First-principles data

HISS predicts that Ta on Hf's site in HfO2 in Pca21 (net spin 1 μB at charge -4 and 0 μB at charge -5) (remark: an unsure charge correction; such barriers missed their lab check, and real ones can be far lower) has a classical thermal barrier for electron capture from the 1D configuration-coordinate model, starting charge state -4 of 0.04 eV and a Marcus-theory energy barrier to electron capture, initial charge -4 of 0.04 eV.